OsRb₂F₆ [Fm3̄m], (1 1 1) surface plane, 14.9 Å film; r2SCAN+D3(BJ)-ATM (remark: doubtful: the run may have ended in a false, metastable or unconverged electronic or spin state); E_vac − EF: 3.9 eV